Simulation summary

clean Cu(111) surface, surface Cu atom (bonded to H and 9 Cu, and to Si of the adsorbate; level with the adsorbate-free surface's top heavy atom; one of 2 alike) beside intact adsorbed Si2H6, at a coverage of 1.14/nm²; r2SCAN on r2SCAN+rVV10 geometries (remark: partly dissociated, with a bond stretched by over 18%; at best metastable, as a reacted form is lower); ground-state QTAIM charge of Cu: 0.01 e; q_Bader(Cu) with the core hole (hole charge included): 0.53 e; difference between the highest and lowest initial-state Cu 2p3/2 shifts of like atoms: 0.06 eV